InGaZnO₄ (amorphous, low density, 4.75 g/cm³), O atom (bonded to 1 In and 2 Zn; 3.29 Å from the defect) at interstitial H (charge -1; as a hydroxyl; nearest metals Zn at 2.6 Å, Zn at 2.6 Å, In at 2.7 Å, Ga at 2.8 Å and Ga at 3.1 Å) by LAK on r²SCAN geometries (remark: such values missed their lab check; a learned potential made the glass; metals trap two of the electrons, and in HSE06 such forms are almost never as stable as charge +1) -> quadrupole coupling C_Q of ¹⁷O 4.77 MHz